compound; symmetry; case; method; remark; result
GdSI; -; Cl_S center in a sheet, substitution level 1/12; DFT (r2SCAN); -; "net spin moment of the cell 83.01 μB; largest spin moment on one atom 6.957 μB"
orthorhombic ordered RuCl2.5I0.5; Amm2; Mn_Ru center, substitution level 1/8; rVV10; doubtful; net spin moment of the cell 2.245 μB
trigonal AlGa5P2As4; P3m1; V_P^{0} center (site 1 of 2), 36 atoms per supercell; DFT (r2SCAN); doubtful; "net spin moment of the cell 0.250 μB; largest spin moment on one atom 0.027 μB"
wurtzite-derived Mg2PN3; -; Ti_Mg center, substitution level 1/12; DFT-PBEsol; -; "net spin moment of the cell 2 μB; largest spin moment on one atom 1.171 μB"
Ti2SnPtS8; P3m1; neutral Sn-on-S antisite (site 5 of 8), 36-atom cell; DFT (r2SCAN); -; "net spin moment of the cell 0.000 μB; largest spin moment on one atom 0.000 μB"
CuIn4MnSe8; R3m; neutral In vacancy (6-fold site), 28-atom cell; HSE12s; -; "net spin moment of the cell 5 μB; largest spin moment on one atom 4.199 μB"
SiN2; Pa-3; Mo substituting for Si, 1 in 16; DFT-PBEsol; -; "net spin moment of the cell 2 μB; largest spin moment on one atom 1.190 μB"
trigonal TiLi2F6; P-31m; O_F center, with 16.7% oxygen; OFR2; -; "net spin moment of the cell 1 μB; largest spin moment on one atom 0.735 μB"
SrSiO3; Pm-3m; Au substituting for Si, 1 in 8; DFT-PBEsol; -; "net spin moment of the cell 1 μB; largest spin moment on one atom 0.470 μB"
tetragonal InPO4; I4_1/amd; Cd_In center, substitution level 1/6; DFT-PBEsol; doubtful: the moment doesn't fit the electron count, so bands are partly filled on this k-mesh; "net spin moment of the cell 0.586 μB; largest spin moment on one atom 0.053 μB"
cubic Al4InCuO8; F-43m; V_Al^{0} center, 28 atoms per supercell; r2SCAN+D4; -; "net spin moment of the cell 3 μB; largest spin moment on one atom 0.790 μB"
CsBeBr3; Cmc21; S substituting for Br (next to 2 Be), 1 in 18; DFT (r2SCAN); -; "net spin moment of the cell 1 μB; largest spin moment on one atom 0.491 μB"
monoclinic ZrAg2Rb2Se2Te2; C2; Te_Ag^{0} center (site 2 of 2), 36 atoms per supercell; r2SCAN+D3(BJ)-ATM; -; "net spin moment of the cell 1 μB; largest spin moment on one atom 0.169 μB"
2H-BaNiO3; P63/mmc; Mg substituting for Ni, 1 in 6; r2SCAN+rVV10; -; "net spin moment of the cell 2 μB; largest spin moment on one atom 0.176 μB"
CdAl2SnO6; R3; neutral Cd-on-Al antisite (site 1 of 2), 40-atom cell; DFT-PBEsol; -; "net spin moment of the cell 1 μB; largest spin moment on one atom 0.113 μB"
Cd4Zn2S5Te; P1; Sb substituting for S (site 5 of 5), 1 in 10; DFT-PBEsol; doubtful; "net spin moment of the cell 0.333 μB; largest spin moment on one atom 0.069 μB"
montebrasite (LiHAlPO5); -; Pb_Al center (site 1 of 2), substitution level 1/4; TASK; -; "net spin moment of the cell 0.996 μB; largest spin moment on one atom 0.332 μB"
triclinic ZnKB3O6; P-1; Bi_Zn center, substitution level 1/4; r2SCAN+D4; -; net spin moment of the cell 1 μB
orthorhombic perovskite GaYO3; -; C_O center (4-fold site), substitution level 1/24; DFT-PBEsol; -; "net spin moment of the cell 2 μB; largest spin moment on one atom 1.014 μB"
2H-CuAlO2; P63/mmc; Fe substituting for Cu, 1 in 8; BLYP+U; -; "net spin moment of the cell 3.001 μB; largest spin moment on one atom 3.147 μB"
trigonal Cd6STe5; P3m1; V_Cd^{0} center (site 1 of 6), 36 atoms per supercell; r2SCAN+D3(BJ)-ATM; doubtful: the moment doesn't fit the electron count, so bands are partly filled on this k-mesh; "net spin moment of the cell 0.651 μB; largest spin moment on one atom 0.086 μB"
triclinic Mo2Ag2O7; -; Hg_Ag center (5-fold site), substitution level 1/8; DFT-PBEsol; doubtful; "net spin moment of the cell 0.290 μB; largest spin moment on one atom 0.030 μB"
6H-FeBaO3; -; Ag_Fe center (site 1 of 2), substitution level 1/6; MN12-SX; -; "net spin moment of the cell 17 μB; largest spin moment on one atom 4.125 μB"
PtHfS3Se; -; P_Se center in a sheet, with 16.7% phosphorus; r2SCAN+D3(BJ); -; "net spin moment of the cell 1 μB; largest spin moment on one atom 0.411 μB"
triclinic Nb2AlLuO8; P1; V_Nb^{0} center (5-fold site), 36 atoms per supercell; rVV10; -; "net spin moment of the cell 4.999 μB; largest spin moment on one atom 1.121 μB"
1T-HfS2; P-3m1; Gd substituting for Hf, 1 in 9; rVV10; doubtful; "net spin moment of the cell 6.891 μB; largest spin moment on one atom 6.862 μB"
cubic TiCa6O8; Fm-3m; Cu_i^{0} center, 30 atoms per supercell; DFT (r2SCAN); -; "net spin moment of the cell 1 μB; largest spin moment on one atom 0.214 μB"
rhombohedral HfSn2SiO6; R3; Sn_i^{0} center, 40 atoms per supercell; rVV10; doubtful; "net spin moment of the cell 0.000 μB; largest spin moment on one atom 0.000 μB"
tetragonal In2AgPSe2; I-4m2; Bi_Se center, substitution level 1/10; MS1; -; "net spin moment of the cell 0.927 μB; largest spin moment on one atom 0.225 μB"
orthorhombic Nb3NaO8; Pmmn; Cl_O center (site 4 of 5), substitution level 1/32; DFT (r2SCAN); doubtful: the moment doesn't fit the electron count, so bands are partly filled on this k-mesh; "net spin moment of the cell 0.659 μB; largest spin moment on one atom 0.081 μB"
CsCd4P3; P4/mmm; Ge substituting for P (4-fold site), 1 in 12; DFT-PBEsol; doubtful; "net spin moment of the cell 0.407 μB; largest spin moment on one atom 0.078 μB"
TiCl3; C2/c; neutral Cl vacancy (site 3 of 3), 32-atom cell; r2SCAN+D3(BJ); -; "net spin moment of the cell 9 μB; largest spin moment on one atom 1.177 μB"